Calculated properties

Q: What does RPBE on r2SCAN geometries give for the recoil ejection of HfCl from the surface of (001) face of monoclinic HfO2, reconstructed while bare and then modified by replacing O with 2 Cl at 2.8 per nm² (HfCl with its bridging ligands kicked collectively along the outward normal, 4 Hf–O + 1 Hf–Cl + 1 Cl–Hf bonds to the surface, Hf depth 3.39 Å below the top atom, cell area 1.06 nm², 0 K) (remark: not checked against measurements)?
A: The frozen-fragment dissociation energy for loss of neutral HfCl is 18.31 eV.

Task: estimate the RPBE on r2SCAN geometries result for the recoil ejection of NH3 from the surface of initially bare β-Si3N4(10-10), then modified (added HF: 6.8 per nm²) (1.32 nm² cell at 0 K, NH3 (no covalent bonds to the surface, N 0.69 Å under the highest atom) kicked as a whole along the outward normal) (remark: not checked against measurements).
Answer: frozen-fragment dissociation energy for loss of neutral NH3 0.30 eV

Task: estimate the r²SCAN result for the recoil ejection of Cl from the surface of initially clean W(110) with 14.2 Cl atoms added per nm² (primary knock-on atom Cl in the topmost position, 1 Cl–W bond to the slab, directed along the normal toward vacuum, 0.85 nm² cell, 0 K) (remark: this method missed its lab check on differences between elements' cohesive energies).
Answer: neutral Cl removal energy at frozen geometry 4.00 eV

Q: What does PBEsol on r2SCAN geometries give for the recoil ejection of C from the surface of 4H-SiC(0001) with one H on each top Si atom (50° off-normal (outward) kick at a random open azimuth on the C atom 2.10 Å under the highest atom, 4-fold C-Si bonded to the surface, 0.98 nm² surface cell at 0 K) (remark: not checked against measurements)?
A: The neutral C removal energy at frozen geometry is 13.35 eV.

Q: What does HSE06 on r2SCAN geometries give for the recoil ejection of O from the surface of fluorinated α-Al2O3(1-102), with 8.2 terminal F and 8.2 bridging F per nm² (kick along the outward normal to the O atom, which has 4 O-Al bonds to the surface and lies 2.41 Å below the highest atom, 1.22 nm² cell at 0 K) (remark: not checked against measurements)?
A: The neutral O removal energy at frozen geometry is 10.01 eV.

Task: estimate the PBEsol on r2SCAN geometries result for the recoil ejection of SiF from the surface of (2×1)-reconstructed Si(100) surface with one Cl per dimer atom, of which 0.8 per nm² are then replaced with F (SiF with 3 Si-Si bonds to the surface given a translational kick straight out along the normal, its Si starting 1.95 Å under the highest atom, in a 1.18 nm² cell at 0 K) (remark: the same calculation in r2SCAN missed its lab check on differences between elements' cohesive energies).
Answer: frozen-fragment dissociation energy for loss of neutral SiF 6.17 eV

Task: estimate the RPBE on r2SCAN geometries result for the recoil ejection of In from the surface of bare InAs(110) (kick along the outward normal to the In atom, which has 3 In-As bonds to the surface and lies 0.72 Å below the highest atom, 1.57 nm² cell at 0 K) (remark: not checked against measurements).
Answer: neutral In removal energy at frozen geometry 4.61 eV

Task: estimate the PBEsol on r2SCAN geometries result for the recoil ejection of MoBr from the surface of initially clean Mo(110) with 1.2 Br atoms added per nm² (kick along the outward normal to the group MoBr as a whole with ligands that it shared with its neighbours, which has 10 Mo-Mo and 2 Br-Mo bonds to the surface and whose Mo lies 2.09 Å below the highest atom, 0.84 nm² cell at 0 K) (remark: the same calculation in r2SCAN missed its lab check on differences between elements' cohesive energies).
Answer: frozen-fragment dissociation energy for loss of neutral MoBr 9.89 eV

Q: What does r²SCAN give for the recoil ejection of AlF from the surface of AlN(0001), with three F for every four top Al atoms (kick along the outward normal to the group AlF as a whole with ligands that it shared with its neighbours, which has 3 Al-N, 1 Al-F and 1 F-Al bonds to the surface and whose Al lies 1.69 Å below the highest atom, 1.00 nm² cell at 0 K) (remark: not checked against measurements)?
A: The frozen-fragment dissociation energy for loss of neutral AlF is 11.84 eV.

Q: What does r2SCAN+rVV10 on r2SCAN geometries give for the recoil ejection of S from the surface of initially bare Cu(111), then modified (added S: 1.5 per nm²) (kick along the outward normal to the S atom, which has 3 S-Cu bonds to the surface and is outermost, 0.66 nm² cell at 0 K) (remark: the same calculation in r2SCAN missed its lab check on differences between elements' cohesive energies)?
A: The neutral S removal energy at frozen geometry is 4.76 eV.

Task: estimate the r2SCAN+rVV10 on r2SCAN geometries result for the recoil ejection of Ir from the surface of uncovered Ir(111) substrate (outermost Ir pushed directly away from the surface along its normal, 9 Ir-Ir bonds holding it, 0.76 nm² cell at 0 K) (remark: the same calculation in r2SCAN missed its lab check on differences between elements' cohesive energies).
Answer: neutral Ir removal energy at frozen geometry 9.40 eV

Q: What does r2SCAN+rVV10 on r2SCAN geometries give for the recoil ejection of O from the surface of Si0.5Ge0.5(100)-(2×1), with one H on each dimer atom, then modified (added O: 3.3 per nm²) (kick along the outward normal to the O atom, which has 2 O-Si bonds to the surface and lies 1.36 Å below the highest atom, 1.22 nm² cell at 0 K) (remark: not checked against measurements)?
A: The neutral O removal energy at frozen geometry is 8.66 eV.

Q: What does r2SCAN+rVV10 on r2SCAN geometries give for the recoil ejection of Cl from the surface of HCl/Ge(100) at a coverage of 0.8 HCl per nm² (starting from the clean p(2×2) buckled-dimer surface) (primary knock-on atom Cl in the topmost position, 1 Cl–Ge bond to the slab, directed along the normal toward vacuum, 1.28 nm² cell, 0 K) (remark: the same calculation in r2SCAN missed its lab check on differences between elements' cohesive energies)?
A: The neutral Cl removal energy at frozen geometry is 3.72 eV.

Q: What does r²SCAN give for the recoil ejection of F from the surface of initially clean Al(111) with 7.3 F atoms added per nm² (primary knock-on atom F in the topmost position, 1 F–Al bond to the slab, directed along the normal toward vacuum, 0.83 nm² cell, 0 K) (remark: this method missed its lab check on differences between elements' cohesive energies)?
A: The neutral F removal energy at frozen geometry is 7.01 eV.

Task: estimate the r²SCAN result for the recoil ejection of ZrF from the surface of initially bare monoclinic ZrO2(-111), then modified (O replaced by 2 F: 10.5 per nm²) (kick along the outward normal to the group ZrF as a whole with ligands that it shared with its neighbours, which has 3 Zr-O, 4 Zr-F and 1 F-Zr bonds to the surface and whose Zr lies 4.33 Å below the highest atom, 1.33 nm² cell at 0 K) (remark: not checked against measurements).
Answer: frozen-fragment dissociation energy for loss of neutral ZrF 21.41 eV

Q: What does PBEsol on r2SCAN geometries give for the recoil ejection of Ga from the surface of bare non-crystalline InGaZnO4 (momentum imparted along the outward normal to Ga lying 1.28 Å below the uppermost atom and held to the surface by 4 Ga-O bonds, 1.16 nm² surface cell at 0 K) (remark: not checked against measurements; a learned potential made the glass)?
A: The neutral Ga removal energy at frozen geometry is 12.07 eV.